DFT results

With rSCAN, we obtain for FeGe₂ (iron digermanide) (space group P4₂/mnm) an energy relative to the I4/mcm structure of 42.71 meV/atom.
Calculations on HgB₂C₈N₈ (space group P3̄m1) with r2SCAN+D3(BJ) yield a bulk modulus of 17 GPa.
With r2SCAN, we obtain for RbSc₅Te₈ (space group C2/m) a volume of 32.2 Å³ per atom.
With OFR2, we obtain for Zr₃NbMg₂C₂ (space group P3m1) (ordered, space group P3m1, 17% unlike pairs) a density of states within about 0.4 eV of the Fermi level of 0.728 states/eV per atom.
With HSE06, we obtain for Ta₄TiV₃Fe₄ (space group P2/m) a volume of 13.8 Å³ per atom.
With r2SCAN+D3(BJ), we obtain for Zr₃VC₃N (space group R3m) a density of states within about 0.2 eV of the Fermi level of 0.212 states/eV per atom.
Calculations on Tl₂Cu₂ZrSe₄ (space group C2/m) ((001) biaxial strain, ε = +1%) with HSE06 yield a lattice constant a of 14.58 Å, a lattice constant b of 3.979 Å, a lattice constant c of 7.906 Å, a density of 7.231 g/cm³, a mean distance to the nearest neighbour of 2.656 Å and a shortest distance from Se to its first shell of neighbours of 2.448 Å.
Calculations on BeHg₂Te₂Se (space group Cm) with HSE06 yield a calculated smallest direct gap of 0.585 eV.
Calculations on Hg₂GeTe₄ (space group I4̄) with HSE06 yield a volume of 33.5 Å³ per atom.
With PBEsol, we obtain for LiNiO₆I (space group P312) (remark: doubtful) a static dielectric constant of 13.1.
Calculations on a sheet of TiCl3 (+1% uniaxial strain along a shortest lattice vector) with PBEsol (remark: doubtful) yield an electron affinity of 4.91 eV.
With SevenNet-l3i5 (machine-learned potential), we obtain for LiLa2AuO2S2 (space group P-4m2) a volume of 18.6 Å³ per atom.
With rev-vdW-DF2, we obtain for HfPt₂S₂Se₄ (space group P3m1) a volume of 21.6 Å³ per atom.
With PBEsol, we obtain for RuCo₄NiTi₂ (space group R3̄m) a magnetic moment of 0.58 μB per atom.
Calculations on AgRbLi₂Te₂ (space group P4mm) with PBEsol yield an elastic constant C11 of 45.00 GPa, an elastic constant C12 of 1.20 GPa, an elastic constant C13 of 14.54 GPa, an elastic constant C33 of 34.28 GPa and an elastic constant C44 of -3.41 GPa.
With GW (G0W0@LDA), we obtain for K₃SeF (space group Pm3̄m) a calculated band gap of 3.81 eV.